Simulation summary

| Compound | Space group | System | Method | Remark | Result |
|---|---|---|---|---|---|
| monoclinic Ga2O3 | - | pair made of an oxygen vacancy defect and aluminum on the gallium site, O site: 3-fold Ga coordination, mean distance 1.91 Å, Ga site: 6-fold O coordination, mean distance 2.00 Å, net moment 1 μB (q = +1) and 0 μB (q = 0), metastable geometry for q = 0 | r2SCAN + one-dimensional multiphonon theory with HSE06 coupling | one charge is never the lowest (negative U); the pair isn't bound at some charges; near or past the s-wave limit, so it only shows fast capture; such values missed their lab check badly, and real capture can be far faster | direct nonradiative multiphonon electron capture cross section at T = 300 K, initial charge state +1 3.7e-12 cm² |
| ZnO | - | pair made of an oxygen vacancy defect and silicon on the zinc site, μ_tot(q = +3) = 1 μB, μ_tot(q = +2) = 0 μB | HSE06 + one-dimensional multiphonon theory | one charge is never the lowest (negative U); the pair isn't bound at some charges; from an extrapolated curve; near or past the s-wave limit, so it only shows fast capture; such values missed their lab check badly, and real capture can be far faster | direct nonradiative multiphonon electron capture cross section at T = 300 K, initial charge state +3 3.1e-12 cm²; direct nonradiative multiphonon electron capture cross section at T = 150 K, initial charge state +3 3e-12 cm²; direct nonradiative multiphonon electron capture cross section at T = 450 K, initial charge state +3 3.2e-12 cm²; electron capture coefficient C_n at 300 K by direct multiphonon capture, initial charge state +3 7.3e-05 cm³/s; local Arrhenius activation energy of the electron-capture cross-section σ_n at about 300 K, trap charge +3 before capture 0.00 eV |
| α-Al2O3 | R-3c | Ga on Al's site next to interstitial H, net spin 1 μB at charge 0 and 0 μB at charge -1 | HSE06 + one-dimensional multiphonon theory | one charge is never the lowest (negative U); other routes probably dominate; such values missed their lab check badly, and real capture can be far faster | σ_p (direct multiphonon, 300 K, q = -1) 5.9e-22 cm²; σ_p (direct multiphonon, 150 K, q = -1) 2.2e-22 cm²; σ_p (direct multiphonon, 450 K, q = -1) 3.1e-21 cm²; hole capture coefficient C_p at 300 K by direct multiphonon capture, initial charge state -1 4.7e-15 cm³/s; thermal activation energy of σ_p near 300 K, hole capture by the defect in charge state -1 0.08 eV |
| orthorhombic HfO2 | Pca2_1, orthorhombic | indium on the hafnium site, μ_tot(q = +1) = 2 μB, μ_tot(q = 0) = 1 μB | r2SCAN + one-dimensional multiphonon theory with HSE06 coupling | the same atoms are lower as another defect; one charge would lose its carrier to a band; from an extrapolated curve; such values missed their lab check badly, and real capture can be far faster | σ_p (direct multiphonon, 300 K, q = 0) 4.6e-18 cm² |
| 3C-SiC | - | gallium on the silicon site, μ_tot(q = 0) = 1 μB, μ_tot(q = -1) = 0 μB | DD-r2SCAN + one-dimensional multiphonon theory with HSE06 coupling | from an extrapolated curve; near or past the s-wave limit, so it only shows fast capture; such values missed their lab check badly, and real capture can be far faster | σ_p (direct multiphonon, 300 K, q = -1) 4.5e-13 cm² |
| HfZrO4 | Pc, monoclinic | carbon on the oxygen site, on the O sublattice with 2 Hf and 2 Zr neighbours, average bond length 2.19 Å, total magnetization 0 μB for q = +4 and 1 μB for q = +3, in a metastable structure at q = +4 | HSE06 + one-dimensional multiphonon theory | it has rearranged away from the named sites; from an extrapolated curve; other routes probably dominate; such values missed their lab check badly, and real capture can be far faster | direct nonradiative multiphonon electron capture cross section at T = 300 K, initial charge state +4 2.1e-19 cm²; direct nonradiative multiphonon electron capture cross section at T = 150 K, initial charge state +4 3.9e-20 cm²; direct nonradiative multiphonon electron capture cross section at T = 450 K, initial charge state +4 1.5e-18 cm²; electron capture coefficient C_n at 300 K by direct multiphonon capture, initial charge state +4 1.8e-12 cm³/s; local Arrhenius activation energy of the electron-capture cross-section σ_n at about 300 K, trap charge +4 before capture 0.10 eV |
| wurtzite GaN | P63mc | In on Ga's site next to a vacancy of Ga, net spin 2 μB at charge -1 and 1 μB at charge -2, in a metastable form at charge -2 | HISS + one-dimensional multiphonon theory with HSE06 coupling | from an extrapolated curve; other routes probably dominate; such values missed their lab check badly, and real capture can be far faster | direct nonradiative multiphonon electron capture cross section at T = 300 K, initial charge state -1 7.8e-23 cm²; σ_p (direct multiphonon, 300 K, q = -2) 1.5e-21 cm² |
| diamond cubic Si | Fd-3m | B on Si's site next to Pt on Si's site, net spin 0 μB at charge +1 and 1 μB at charge 0 | HSE06 + one-dimensional multiphonon theory | from an extrapolated curve; other routes probably dominate; such values missed their lab check badly, and real capture can be far faster | σ_p (direct multiphonon, 300 K, q = 0) 5.4e-16 cm²; σ_p (direct multiphonon, 150 K, q = 0) 1.1e-16 cm²; σ_p (direct multiphonon, 450 K, q = 0) 1.4e-15 cm²; hole capture coefficient C_p at 300 K by direct multiphonon capture, initial charge state 0 8.3e-09 cm³/s; thermal activation energy of σ_p near 300 K, hole capture by the defect in charge state 0 0.06 eV |
| monoclinic ZrO2 | P2_1/c, monoclinic | palladium on the zirconium site, μ_tot(q = +1) = 1 μB, μ_tot(q = 0) = 0 μB | HSE06 + one-dimensional multiphonon theory | the same atoms are lower as another defect; the host also self-traps holes; from an extrapolated curve; such values missed their lab check badly, and real capture can be far faster | σ_p (direct multiphonon, 300 K, q = 0) 2.5e-15 cm²; σ_p (direct multiphonon, 150 K, q = 0) 3.2e-15 cm²; σ_p (direct multiphonon, 450 K, q = 0) 2.2e-15 cm²; hole capture coefficient C_p at 300 K by direct multiphonon capture, initial charge state 0 1.6e-08 cm³/s; thermal activation energy of σ_p near 300 K, hole capture by the defect in charge state 0 -0.01 eV |
| β-Si3N4 | - | pair made of titanium on the silicon site and carbon on the silicon site, total spin moment of 0 μB in the 0 charge state and 1 μB in the -1 charge state, with a metastable structure in the -1 charge state | HISS + one-dimensional multiphonon theory with HSE06 coupling | such values missed their lab check badly, and real capture can be far faster | direct nonradiative multiphonon electron capture cross section at T = 300 K, initial charge state 0 7.3e-22 cm² |
| anatase (TiO2) | - | vanadium on the titanium site, μ_tot(q = 0) = 1 μB, μ_tot(q = -1) = 2 μB | DD-r2SCAN + one-dimensional multiphonon theory with HSE06 coupling | the host also self-traps holes; from an extrapolated curve; other routes probably dominate; depends on where the coupling is taken; such values missed their lab check badly, and real capture can be far faster | σ_p (direct multiphonon, 300 K, q = -1) 1.7e-23 cm² |
| AlN | - | platinum on the aluminum site, μ_tot(q = +2) = 1 μB, μ_tot(q = +1) = 2 μB | r2SCAN + one-dimensional multiphonon theory with HSE06 coupling | other routes probably dominate; such values missed their lab check badly, and real capture can be far faster | σ_p (direct multiphonon, 300 K, q = +1) 5.1e-22 cm² |